formula, symmetry, case, theory, result
CrMnAsP, P21, 2 + 2 superlattice, GGA-PBEsol, magnetic moment per atom 0.6 Bohr magnetons per atom
CaMg2InO, P4/mmm, -, r²SCAN, density of states N(E) averaged over approximately EF ± 0.4 eV 0.278 states/eV per atom
Co-Pd-Ni compound CoPdNi2, R-3m, -, r²SCAN, average volume per atom 12 Å^3/atom
Sr2GaNbO6 (strontium gallium niobium oxide), Fm-3m, -, HSE06+BSE, Eb (lowest direct exciton) 0.821 eV; n_BSE(589 nm) 2.195